Simulation summary

When Pd2LuSi2 (I4/mmm) is calculated with optB88-vdW, the density of states N(E) averaged over approximately EF ± 0.4 eV is 0.474 states/eV per atom. When a Ga-on-Ge substitution in Cu2GeSSe2 (Cm) (1 in 5) is calculated with GGA-PBEsol, the density of states N(E) averaged over approximately EF ± 0.4 eV is 0.257 states/eV per atom. When an Al-on-Ge substitution in CuAuSrGe2 (I-4m2) (1 in 10) is calculated with r2SCAN+SOC, the density of states N(E) averaged over approximately EF ± 0.4 eV is 0.328 states/eV per atom. When AlRhY4 (F-43m) is calculated with optB88-vdW, the density of states N(E) averaged over approximately EF ± 0.4 eV is 0.864 states/eV per atom. When Sr2FeAlO6 (P4/mmm) is calculated with optB88-vdW, the density of states N(E) averaged over approximately EF ± 0.4 eV is 0.328 states/eV per atom, the spin polarization around the Fermi energy is -11.53 % and the highest spin magnetic moment among all atomic sites is 2.453 Bohr magnetons. We ran rVV10 on a neutral Hf vacancy (next to 3 S and 3 Se) in TiHf2SSe5 (P3m1) (36-atom cell) (remark: doubtful: the cells may differ in a second way, such as a distortion that only some of them made, so their differences needn't come from the stated change) and found that its density of states N(E) averaged over approximately EF ± 0.4 eV is 0.171 states/eV per atom. We ran HSE on a Se-on-N substitution (site 1 of 3) in W4TaN5 (P-6m2) (1 in 20) (remark: doubtful: the cells may differ in a second way, such as a distortion that only some of them made, so their differences needn't come from the stated change) and found that its density of states N(E) averaged over approximately EF ± 0.4 eV is 0.283 states/eV per atom. We ran HSE on a neutral Co vacancy (site 2 of 3) in Co6NiSi7 (C2/m) (28-atom cell) and found that its density of states N(E) averaged over approximately EF ± 0.4 eV is 0.184 states/eV per atom, its spin polarization around the Fermi energy is -9.94 %, its total spin moment per cell is 8.156 Bohr magnetons and its highest spin magnetic moment among all atomic sites is 1.175 Bohr magnetons.